First-principles data

Compound  Case  Theory  Remark  Change in ionisation energy from the bare film (from the bulk band edge, mean of both faces) [eV]
polar o-phase (Pca21) ZrO2 (111) film with 5 layers of metal ions and vacuum on both sides  bulk polarization along c, 1×2 supercell, OH⁻ on the positive termination and H⁺ on the negative one, each at a coverage of 1 per 92 Å² cell  one-shot HSE06 on r2SCAN+rVV10 orbitals and geometries  not checked against measurements; sensitive to the arrangement of H  -0.52
a free-standing (100) film of 6 cation layers cut from non-polar orthorhombic (Pbcn) HfO2  indexed on a 4.9 × 5.7 × 5.2 Å cell, with 1 × (O replaced by NH) on each face per 30 Å² cell  one-shot HSE06 on r2SCAN+rVV10 orbitals and geometries  not checked against measurements; sensitive to the arrangement of H  -1.21